Calculated properties

C-type O3Y2, Va_O–Va_O complex, charge -1, spin 1/2, about C2 symmetry, nucleus: Y with 5 O at 2.23 to 2.33 Å, 3.56 Å from the atom with the most spin, mean of 2 alike by HSE (remark: hardly checked against measurements for such a metal; the orbital term is left out, and may be large; the isotropic part lacks core polarization) → yttrium-89 principal hyperfine coupling closest to zero 4.48 MHz, ⁸⁹Y hyperfine A-tensor eigenvalue of second-largest magnitude 5.03 MHz, yttrium-89 principal hyperfine coupling of greatest magnitude 6.68 MHz